Computed values

According to r2SCAN+rVV10, a neutral Ga vacancy (site 3 of 3) in RhCo4Ga5 (P4/mmm) (40-atom cell) (remark: doubtful) has a density of states within about 0.4 eV of the Fermi level of 0.436 states/eV per atom, a spin polarisation near the Fermi level of 14.63 %, a net spin moment of the cell of 2.583 μB and a largest spin moment on one atom of 0.757 μB. At the DFT-LDA level, the point defect V_La[0] in rhombohedral MgLaAu4Zn2 (R-3m, No. 166) (32 atoms per supercell) shows a density of states within about 0.4 eV of the Fermi level of 0.410 states/eV per atom. According to GGA-PBEsol, the point defect Si_O (site 1 of 2) in rhombohedral CaNi4O8 (R-3m, No. 166) (sublattice concentration 1/16) (remark: doubtful) has a density of states within about 0.4 eV of the Fermi level of 0.401 states/eV per atom, a spin polarisation near the Fermi level of 48.48 %, a net spin moment of the cell of 3.993 μB and a largest spin moment on one atom of 0.806 μB. According to r2SCAN+SOC, orthorhombic PdAu14In (Amm2, No. 38) has a density of states within about 0.4 eV of the Fermi level of 0.287 states/eV per atom. According to GGA-PBEsol, the point defect Nb_Ta in tetragonal TaW7 (P4/mmm, No. 123) (sublattice concentration 1/4) has a density of states within about 0.4 eV of the Fermi level of 0.408 states/eV per atom. According to r2SCAN meta-GGA, the point defect Sn_Nb in tetragonal Nb4O5 (P4_2/nmc, No. 137) (sublattice concentration 1/16) (remark: doubtful: a missing or small moment may come from starting with too little spin, or none) has a density of states within about 0.4 eV of the Fermi level of 0.280 states/eV per atom. At the HSEsol level, rhombohedral CaPdCuZn (R3m, No. 160) shows a density of states within about 0.4 eV of the Fermi level of 0.337 states/eV per atom. According to vdW-DF3-opt1, monoclinic PdCu4 (C2/m, No. 12) has a density of states within about 0.4 eV of the Fermi level of 0.325 states/eV per atom. At the HSE06 hybrid DFT level, the point defect V_La[0] in a sheet of LaTe2S (32 atoms per supercell) shows a density of states within about 0.4 eV of the Fermi level of 0.260 states/eV per atom. According to r2SCAN meta-GGA, rhombohedral Ti4Pt3 (R-3, No. 148) has a density of states within about 0.4 eV of the Fermi level of 0.952 states/eV per atom. According to HISS, a neutral V vacancy (next to 1 Ti and 13 V) in TiV7 (R-3m) (32-atom cell) has a density of states within about 0.4 eV of the Fermi level of 0.972 states/eV per atom. At the r2SCAN meta-GGA level, a neutral Ir vacancy (4-fold site) in Y4Ir7Ge6 (Im-3m) (34-atom cell) shows a density of states within about 0.4 eV of the Fermi level of 0.345 states/eV per atom.